First-principles data

* Pt13Ni3 [Amm2], neutral vacant Ni site (next to 1 Ni and 11 Pt), 32-atom cell: HSE06 (remark: doubtful: the run may have ended in a false, metastable or unconverged electronic or spin state) density of states N(E) averaged over approximately E_F ± 0.4 eV 0.625 states/eV per atom, spin polarization around the Fermi energy -17.44 %, net μ_spin per cell 14.84 μB, largest on-site spin moment 1.483 μB
* PdTi2Ge2 [P4/mbm], (100) surface, 6.4 Å film: optB88-vdW calculated energy band gap 0.00 eV
* Sb10Se3 [R-3m], P replacing Se (6-fold site), 1 in 12: HSE06+D3(BJ) (remark: doubtful: it includes the strain energy of another functional's geometry) ΔE_sub 0.67 eV
* Ca2La2Ru [P2/m], Fe replacing Ru, 1 in 6: PBEsol density of states N(E) averaged over approximately E_F ± 0.4 eV 0.978 states/eV per atom
* CoWP2 [P6_3/mmc]: PBEsol+DMFT calculated energy band gap 0.00 eV
* Sc2PdCu [P4/mmm], (110)-oriented surface, 9.2 Å film: r²SCAN+SOC (remark: doubtful) density of states N(E) averaged over approximately E_F ± 0.2 eV 0.716 states/eV per atom
* Mn2TiS4 [Cm], (010)-oriented surface, 4.8 Å film: HSE12 total magnetic moment per atom 1.05 Bohr magnetons per atom
* Pb7S5Se2 [P-1], (010)-oriented surface, 8.5 Å film: SG4 (remark: doubtful: it includes the strain energy of another functional's geometry) surface energy 0.43 J m⁻²
* Sc3PdAg2 [P4/mmm], neutral Pd-on-Sc antisite (14-fold site), 24-atom cell: HSE06 density of states N(E) averaged over approximately E_F ± 0.4 eV 0.563 states/eV per atom
* NpAsS [P4/nmm], (100)-oriented surface, 3.8 Å film: HSE06 IP 5.14 eV
* BaNb7O9 [P4/mmm]: r²SCAN+SOC density of states N(E) averaged over approximately E_F ± 0.4 eV 0.234 states/eV per atom
* Ca3Al2Ge4 [C2/m], (110) surface, 7.7 Å film: HSE06 calculated energy band gap 0.00 eV
* orthorhombic calcium metastannate, (100)-oriented surface, 11.4 Å film: LDA electron affinity 5.08 eV
* RaPbTeO6 [P312], (11-20)-oriented surface, 11.0 Å film: r²SCAN (remark: doubtful: the cell isn't fully relaxed) surface energy 0.90 J m⁻²
* Ba2Pt5Cu5 [Pmmm], neutral vacant Cu site (next to 4 Cu and 4 Pt), 24-atom cell: r²SCAN density of states N(E) averaged over approximately E_F ± 0.4 eV 0.406 states/eV per atom
* Cs2NaTlF6 [Fm-3m], O replacing F, 16.7% O: MS-PBEl calculated largest E_g near the Fermi energy 3.530 eV, calculated HOMO-LUMO energy gap ΔE_HL 0.000 eV
* CaMgVO4F [C2/c], Ag substituting for Ca, 1 in 4: TASK net μ_spin per cell 0.996 μB, largest on-site spin moment 0.484 μB
* Sc3Cu7Zn2 [R-3m]: PBEsol E_f -0.24 eV per atom
* Co2Pt2NiAl [P4mm]: PBEsol S-wave velocity of the polycrystalline material 2.780 km/s, Debye temperature from elastic wave velocities 399.8 K
* Zr3Se2Te4 [P-3m1], Ta substituting for Zr (next to 6 Te), 1 in 12: r²SCAN density of states N(E) averaged over approximately E_F ± 0.4 eV 0.302 states/eV per atom
* RhCoNiAl3 [P4mm], Cu replacing Rh, 1 in 4: PBEsol ΔE_sub 1.69 eV
* CsCdInP2 [C2/m], (100)-oriented surface, 20.5 Å film: sX-LDA IP 3.97 eV
* SiGeC4N8 [P-43m]: MACE-MPA-0 (machine-learned potential) E_f -0.05 eV per atom
* PdSe6I2 [P-1], free-standing 2D crystal, 2 layers: HSE06+D3 calculated E_g^dir 1.928 eV